First-principles data

formula	symmetry	system	functional	ionization potential [eV]
KCaCO3F	P-6m2	(11-20) face, film thickness 10.3 Å	LDA	6.02
rutile-type ZrO2	P42/mnm	(001) surface, 8.1 Å film	PBEsol	5.18
CuPt-ordered GaP0.5As0.5	-	(11-20) face, film thickness 9.7 Å	LDA	5.26
Na2Be2O3	P2_1/c	(001) face, film thickness 12.3 Å	PBEsol	4.68
Ba2Ag2PBi	P-6m2	(11-20) face, film thickness 4.7 Å	PBEsol	3.42
InTeI	P21/c	sheet, 2 layers	r²SCAN+D3(BJ)	6.35
ordered Sn0.5Ge0.5Se	P2_1/m	two-dimensional structure, number of layers: 2	PBEsol	4.74
SnSiO4	Cmmm	(010) surface, 9.7 Å film	PBEsol	7.02
SrF2	-	film with its surfaces parallel to the (110) planes, thickness ≈ 8 Å, Pb substituted for the outermost Sr	PBE	6.12
Pb6S5Se	P2/m	(110) surface, 11.1 Å film	PBE	4.87
RbBSe3	P2_1/c	(001) face, film thickness 5.9 Å	PBE	4.37
SnPtS2Se2	P2/m	two-dimensional structure, number of layers: 2	HSE06@PBE	5.96